Compound; Symmetry; Case; Functional; Result
tetragonal ZnSc2GeN4; I-4; (110) plane strained biaxially by +1.6%; r2SCAN+D3(BJ)-ATM; "orientationally averaged electronic relative permittivity εr,∞ 6.101; polarization-averaged long-wavelength refractive index 2.470"
trigonal barium zinc oxide; P3_121; -; r2SCAN meta-GGA; "orientationally averaged electronic relative permittivity εr,∞ 3.873; polarization-averaged long-wavelength refractive index 1.968; Δn (ne − no) 0.012"